Computed values

formula, space group, functional, result
AsRh₂Sb, Pmc2₁, DFT-r2SCAN, interband ε2 at 0.5 eV 45; interband ε2 at 0.75 eV 39; interband ε2 at 1 eV 25; interband ε2 at 1.25 eV 21; interband ε2 at 1.5 eV 20; interband ε2 at 2 eV 21
C₂GeTa₄Zn, P-6m2, DFT-r2SCAN, interband ε2 at 3 eV 15; interband ε2 at 5 eV 9.7
La₅NSn₃, P6₃/mcm, DFT-r2SCAN, interband ε2 at 3 eV 9.6; interband ε2 at 5 eV 10
Mg₂P₂Rh₅Sc, P4/mbm, DFT-r2SCAN, interband ε2 at 0.5 eV 54; interband ε2 at 0.75 eV 43; interband ε2 at 1 eV 32; interband ε2 at 1.25 eV 23; interband ε2 at 1.5 eV 20; interband ε2 at 2 eV 13
CaCr₂O₈Sc, I-4m2, r2SCAN+U, interband ε2 at 3 eV 3.8; interband ε2 at 5 eV 4.8
Ca₂CuPt₄Si₃, P-4m2, DFT-r2SCAN, interband ε2 at 3 eV 8.1; interband ε2 at 5 eV 6.1
AuCu₄La₂Sn₃, P-4m2, DFT-r2SCAN, interband ε2 at 0.5 eV 56; interband ε2 at 0.75 eV 45; interband ε2 at 1 eV 32; interband ε2 at 1.25 eV 23; interband ε2 at 1.5 eV 19; interband ε2 at 2 eV 16
BaBiSn₂, Cmcm, r2SCAN+rVV10, interband ε2 at 0.5 eV 27; interband ε2 at 0.75 eV 36; interband ε2 at 1 eV 37; interband ε2 at 1.25 eV 29; interband ε2 at 1.5 eV 22; interband ε2 at 2 eV 22
Rh4Ge3Sb, Pm, DFT-r2SCAN, interband ε2 at 3 eV 16; interband ε2 at 5 eV 13
HfN₄NbSc₂, P2/m, DFT-r2SCAN, interband ε2 at 0.5 eV 8.4; interband ε2 at 0.75 eV 9.4; interband ε2 at 1 eV 15; interband ε2 at 1.25 eV 26; interband ε2 at 1.5 eV 15; interband ε2 at 2 eV 4.6
RhSeTe₂Y₄, P2/m, r2SCAN+rVV10, interband ε2 at 3 eV 9.1; interband ε2 at 5 eV 11
Cu₃Ge₄InSr₂, P-4m2, DFT-r2SCAN, interband ε2 at 3 eV 14; interband ε2 at 5 eV 7.2
Co₂FeNSn, P4/mmm, DFT-r2SCAN, interband ε2 at 3 eV 17; interband ε2 at 5 eV 13
HfTiIr, Imma, DFT-r2SCAN, interband ε2 at 3 eV 19; interband ε2 at 5 eV 12
Sc2Pt2Al3Ge, Cm, DFT-r2SCAN, interband ε2 at 3 eV 14; interband ε2 at 5 eV 8.9
Fe₆MnV, Pm-3, DFT-r2SCAN, interband ε2 at 3 eV 19; interband ε2 at 5 eV 8.0
CoGaNbRu, F-43m, DFT-r2SCAN, interband ε2 at 3 eV 32; interband ε2 at 5 eV 12
Al₂Cu₄ZnZr, R-3m, DFT-r2SCAN, interband ε2 at 0.5 eV 47; interband ε2 at 0.75 eV 33; interband ε2 at 1 eV 38; interband ε2 at 1.25 eV 30; interband ε2 at 1.5 eV 24; interband ε2 at 2 eV 16
NTi₂Zn MAX phase, -, DFT-r2SCAN, interband ε2 at 0.5 eV 21; interband ε2 at 0.75 eV 30; interband ε2 at 1 eV 40; interband ε2 at 1.25 eV 27; interband ε2 at 1.5 eV 24; interband ε2 at 2 eV 17
Y4CON2, I4/mmm, DFT-r2SCAN, interband ε2 at 0.5 eV 12; interband ε2 at 0.75 eV 7.9; interband ε2 at 1 eV 6.9; interband ε2 at 1.25 eV 6.5; interband ε2 at 1.5 eV 5.9; interband ε2 at 2 eV 5.3
HfNbMoAl, F-43m, DFT-r2SCAN, interband ε2 at 3 eV 24; interband ε2 at 5 eV 7.9
GePt₂, P4/nmm, DFT-r2SCAN, interband ε2 at 0.5 eV 29; interband ε2 at 0.75 eV 30; interband ε2 at 1 eV 45; interband ε2 at 1.25 eV 48; interband ε2 at 1.5 eV 40; interband ε2 at 2 eV 20
Sc3MgO, Cmcm, DFT-r2SCAN, interband ε2 at 3 eV 6.7; interband ε2 at 5 eV 5.1
LaMgRu, Cmce, DFT-r2SCAN, interband ε2 at 0.5 eV 41; interband ε2 at 0.75 eV 27; interband ε2 at 1 eV 24; interband ε2 at 1.25 eV 18; interband ε2 at 1.5 eV 18; interband ε2 at 2 eV 19
Mg₂₃Th₆, Fm-3m, DFT-r2SCAN, interband ε2 at 3 eV 8.0; interband ε2 at 5 eV 3.1
Ge₇Ir₃Sc, R-3c, DFT-r2SCAN, interband ε2 at 0.5 eV 8.4; interband ε2 at 0.75 eV 19; interband ε2 at 1 eV 18; interband ε2 at 1.25 eV 20; interband ε2 at 1.5 eV 25; interband ε2 at 2 eV 25
Mg₂SnSrZn, I4mm, DFT-r2SCAN, interband ε2 at 0.5 eV 22; interband ε2 at 0.75 eV 12; interband ε2 at 1 eV 9.2; interband ε2 at 1.25 eV 14; interband ε2 at 1.5 eV 22; interband ε2 at 2 eV 23
AuGeSc₂, P2₁/m, DFT-r2SCAN, interband ε2 at 3 eV 10; interband ε2 at 5 eV 10
CdO₆Pd₂Pt, Cmmm, DFT-r2SCAN, interband ε2 at 3 eV 11; interband ε2 at 5 eV 5.1
Nb2CuAs, P21/m, DFT-r2SCAN, interband ε2 at 3 eV 17; interband ε2 at 5 eV 12
Ba₄Mg₃Zn, P4/mmm, DFT-r2SCAN, interband ε2 at 0.5 eV 42; interband ε2 at 0.75 eV 34; interband ε2 at 1 eV 21; interband ε2 at 1.25 eV 11; interband ε2 at 1.5 eV 9.3; interband ε2 at 2 eV 13
BCCoPu, P4/nmm, DFT-r2SCAN, interband ε2 at 3 eV 12; interband ε2 at 5 eV 7.4